DFT results

| Compound | System | Method | Remark | Result |
|---|---|---|---|---|
| HO2⁻-driven oxidation in aqueous medium of the Ge–Si bond in a cluster mimicking SiGe beneath a native oxide film (Ge(OSiH3)2(SiH3)-SiH3) | 3 more waters included explicitly, 1 mol dm⁻³ etchant, oxidation proceeds stepwise | ωB97M-V/SMD//B3LYP-D4 | this method missed its lab check; the change with temperature is unreliable; ωB97M-V's barriers for Ge and SiGe are far above those from measured etch rates | Δ‡G at 80 °C (greatest increase from the reactants or any preceding local minimum) 38.4 kJ mol⁻¹; log10 of the per-bond transition state theory rate in s⁻¹ at 80 °C in 1 M etchant 7.2 |
| Lu-doped wurtzite Al0.67Sc0.33N with Lu on 4.17% of cation sites | 0 GPa, Al30Sc16Lu2N48 quasirandom supercell, single configuration, one polar domain | LDA | not checked against measurements | stress-form piezoelectric constant (e33) 3.01 C/m2; stress-form piezoelectric constant (e31) -0.84 C/m2; stress-form piezoelectric constant (e15) -0.24 C/m2; e31,eff of a substrate-clamped thin film -3.32 C/m2 |
| gas-phase dissociative ionization e⁻ + Hf(SMe)4 → Hf(SMe)3 + SMe⁺ + 2 e⁻ | - | PBE0-D3(BJ)//ωB97X-D3(BJ) | not checked against measurements | minimum energy thermochemically required for the reaction at 0 K 13.06 eV |
| 2nd intermediate in Si-C cleavage with HF2⁻(aq) as the etching species and the Si(NH2)3-CH2SiH3 cluster standing in for SiCN | 3 further explicit waters, etchant at 1 mol/L, associative path; at this point: adduct | ωB97M-V/SMD//B3LYP-D4 | - | Si–C(leaving group) Wiberg bond index 0.68; IAO atomic charge at the Si centre 1.69 e; IAO-derived partial atomic charge on the C being displaced -1.09 e |
| gaseous ScCl3(OMe2) | name: trichloro(dimethyl ether)scandium | r²SCAN-D4//ωB97X-D3(BJ) | not checked against measurements | vertical ionization energy 10.11 eV; adiabatic IP 9.73 eV; adiabatic electron affinity EA_ad 0.57 eV; vertical electron detachment energy of the anion 1.29 eV |
| gas-phase dissociative electron attachment e⁻ + LaH(NHMe)2 → LaH(NHMe) + NHMe⁻ | - | B2GP-PLYP-D3(BJ)//ωB97X-D3(BJ) | not checked against measurements | minimum energy thermochemically required for the reaction at 0 K 3.40 eV |
| amorphous In-Ga-Zn oxide (In:Ga:Zn = 2:1:1) | O atom (bonded to 3 In at 2.05 to 2.11 Å), defect-free, quenched sample 3 | r²SCAN with semicore states | such values missed their lab check; a learned potential made the glass | electric quadrupole coupling constant C_Q of the O-17 nucleus 5.30 MHz |
| Σ27 (115)[1-10] symmetric tilt grain boundary in bcc W | - | r2SCAN | - | shortest W-W contact 2.52 angstrom |